Calculated properties

Task: estimate the r²SCAN+rVV10//rev-vdW-DF2 result for atomic O adsorbed on Ru(0001) precovered with 5.9 CO per nm² (1.02 nm² cell) (remark: the same calculation in rev-vdW-DF2 missed its lab check on clean surfaces).
Answer: formation energy with H2O(g) and H2(g) as reference states -0.54 eV and adsorption energy penalty vs. the clean surface (positive = weaker binding) 0.18 eV

Task: estimate the HISS result for a self-trapped hole center in the peroxide configuration (q = +2) in amorphous In-Ga-Zn oxide (4:1:1 cation ratio) (localized within a few Å of an O site at the valence band maximum, originally coordinated by two Zn (1.91, 1.91 Å) and one In (2.12 Å), Fermi level at the CBM, referenced to the pristine film) (remark: a learned potential made the glass; not checked against measurements, and a related check on crystals missed; one site in one model).
Answer: defect formation energy, q = +2 3.43 eV